First-principles data

formula; space group; case; functional; remark; result
GeSi₂; C2/m; neutral Si vacancy (V_{Si}) (site 3 of 4), 72-atom cell; r2SCAN; doubtful; "net spin magnetization integrated over the cell 0.250 μB; max. atomic spin moment m_s 0.049 μB"
Mg₅ZnO₆; Cmmm; Cu-on-Mg substitution (Cu_{Mg}) (site 3 of 3), 1 in 20; PBEsol; -; "net spin magnetization integrated over the cell 1 μB; max. atomic spin moment m_s 0.592 μB"
Cr2F5; C2/c; neutral Cr vacancy (4-fold site), 28-atom cell; r²SCAN+rVV10; -; "net spin magnetization integrated over the cell 22 μB; max. atomic spin moment m_s 3.051 μB"
PbGe₃O₈; Immm; Ga-on-Ge substitution (Ga_{Ge}) (site 2 of 2), 1 in 6; WC; doubtful; "net spin magnetization integrated over the cell 0.351 μB; max. atomic spin moment m_s 0.053 μB"
kesterite-type Ag₂ZnGeS₄; -; In-on-Ge substitution (In_{Ge}), 1 in 4; LDA; doubtful; "net spin magnetization integrated over the cell 0.340 μB; max. atomic spin moment m_s 0.021 μB"
ordered Mo₀.₅W₀.₅S₂; P6̄m2; Sb-on-Mo substitution (Sb_{Mo}), 1 in 4; PBE+D3(BJ); doubtful; "net spin magnetization integrated over the cell 0.182 μB; max. atomic spin moment m_s 0.039 μB"
In₃AlP₂Sb₂; R3m; neutral In vacancy (V_{In}) (next to 1 P and 3 Sb), 32-atom cell; PBEsol; doubtful: the moment doesn't fit the electron count, so bands are partly filled on this k-mesh; "net spin magnetization integrated over the cell 0.585 μB; max. atomic spin moment m_s 0.041 μB"
In5Ga3Se5S3; P1; neutral Se-on-In antisite (site 5 of 5), 32-atom cell; MS2; -; "net spin magnetization integrated over the cell 1 μB; max. atomic spin moment m_s 0.358 μB"
orthorhombic KNbO₃; -; neutral O vacancy (V_{O}) (6-fold site), 30-atom cell; LDA; -; "net spin magnetization integrated over the cell 0.001 μB; max. atomic spin moment m_s 0.000 μB"
NaO₄I; C2/c; N-on-O substitution (N_{O}), 1 in 16; r2SCAN; -; net spin magnetization integrated over the cell 1 μB
ScGaAl₂O₆; R3; Si-on-Al substitution (Si_{Al}) (site 2 of 2), 1 in 8; PBEsol; doubtful; "net spin magnetization integrated over the cell 0.481 μB; max. atomic spin moment m_s 0.104 μB"
TiSnS₃Se; P3m1; neutral S vacancy (V_{S}) (site 2 of 3), under +1.6% of biaxial strain in the (0001) plane, 24-atom cell; r2SCAN; -; "net spin magnetization integrated over the cell 2 μB; max. atomic spin moment m_s 0.568 μB"